Computed values

| Formula | System | Functional | Remark | 0 K thermochemical threshold energy [eV] |
|---|---|---|---|---|
| gas-phase dissociative electron attachment e⁻ + SiH3(OEt) → SiH3⁻ + OEt | - | ωB97M-V//ωB97X-D3(BJ) | not checked against measurements; a structure keeps a stray imaginary mode | 3.23 |
| the gas-phase ion-pair formation e⁻ + SnH2Br → SnHBr⁺ + H⁻ + e⁻ | - | ωB97M-V//ωB97X-D3(BJ) | not checked against measurements | 9.78 |
| the gas-phase dissociative ionization e⁻ + InMe2(NMe2) → InMe(NMe2)⁺ + CH3 + 2 e⁻ | - | CCSD(T)//ωB97X-D3(BJ) | not checked against measurements | 8.87 |
| the gas-phase ion-pair formation e⁻ + Hf(vinyl)Cl3 → HfCl3⁺ + C2H3⁻ + e⁻ | - | ωB97M-V//ωB97X-D3(BJ) | not checked against measurements | 10.83 |
| gas-phase dissociative ionization e⁻ + GaCpMe2 → GaCpMe + CH3⁺ + 2 e⁻ | - | PBE0-D3(BJ)//ωB97X-D3(BJ) | not checked against measurements | 13.03 |
| gas-phase dissociative electron attachment e⁻ + ZnMe(OAc) → ZnMe⁻ + OAc | - | B2GP-PLYP-D3(BJ)//ωB97X-D3(BJ) | not checked against measurements | 3.75 |
| the gas-phase dissociative ionization e⁻ + CNMe → CN⁺ + CH3 + 2 e⁻ | parent molecule: methyl isocyanide | B2GP-PLYP-D3(BJ)//ωB97X-D3(BJ) | this method's mean absolute error is over its lab check's limit | 18.32 |
| the gas-phase dissociative electron attachment e⁻ + ReO3H → ReO3⁻ + H | - | ωB97M-V//ωB97X-D3(BJ) | not checked against measurements | -0.17 |
| gas-phase dissociative electron attachment e⁻ + AlH(OtBu) → Al(OtBu) + H⁻ | - | ωB97M-V//ωB97X-D3(BJ) | not checked against measurements | 0.52 |
| the gas-phase ion-pair formation e⁻ + BF3(thf) → BF2(thf)⁺ + F⁻ + e⁻ | thf: tetrahydrofuran | r2SCAN-D4//ωB97X-D3(BJ) | not checked against measurements | 8.70 |
| the gas-phase ion-pair formation e⁻ + Ta(OEt)2 → Ta(OEt)⁺ + OEt⁻ + e⁻ | - | r2SCAN-D4//ωB97X-D3(BJ) | not checked against measurements; a ground state's spin is unsure | 10.12 |
| gas-phase dissociative ionization e⁻ + AlMe3(AsH3) → AlMe3 + AsH3⁺ + 2 e⁻ | - | r2SCAN-D4//ωB97X-D3(BJ) | not checked against measurements | 10.06 |